- Al substituting for Si at the coincidence interface of tetragonal MoSi2(110) with Ti-terminated TiN(111), one solute atom per 0.71 nm², matched at 4:9 surface cells, rotated by 0.1°, TiN strained by 0.9% and 0.6%: DFT-PBEsol (remark: the same calculation in r2SCAN missed its lab check; an idealized interface, with no sites tried inside the TiN; the conductor would break within itself first) Rice-Wang change in work of separation per solute atom, solute on the TiN fracture surface (negative if embrittling) 1.34 eV
- bare Cu(111), Cl atom (bonded to Al) of intact adsorbed AlCl3, coverage 1.14 per nm²: PBEsol ΔSCF on r2SCAN+rVV10 geometries (remark: its lab check passed, but had no case like this) Fermi-referenced Cl 2p3/2 XPS binding energy calibrated to a single measured peak 198.41 eV
- cubic InP in No. 216, Pt at the In position: DFT-HSE06 (remark: spin-orbit coupling matters here, and is left out; less sure for a partly filled d or f shell; a charge may not be stable) (-/2-) thermodynamic transition level above the valence band edge 1.32 eV, (-/2-) thermodynamic transition level below the conduction band edge 0.10 eV
- amorphous indium gallium zinc oxide with an atomic ratio of In:Ga:Zn = 1:1:4, Ga atom (bonded to 4 O at 1.83 to 1.91 Å), defect-free quenched configuration #2: r2SCAN with semicore states (remark: such values missed their lab check; a learned potential made the glass) gallium-71 quadrupolar coupling C_Q -10.4 MHz